Calculated properties

crystal; system; method; remark; C-H distance in the transition state (breaking bond) [Å]; magnitude of the transition state's imaginary frequency (rigid slab) [cm-1]; net Bader charge on the adsorbate in the transition state [e]; zero-point correction to the forward barrier [eV]
the reaction Rh(hfac)(CO)2* → Rh(CF3C(O)CC(CF3)O)(CO)2* + H* on Rh(111) precovered with 10.2 Si per nm²; 1.57 nm² cell, hfac: hexafluoroacetylacetonate; rev-vdW-DF2; "the barrier may be too high, as the path starts above the reactants' lowest state; the surface itself rearranges"; 1.55; 912; -2.84; -0.20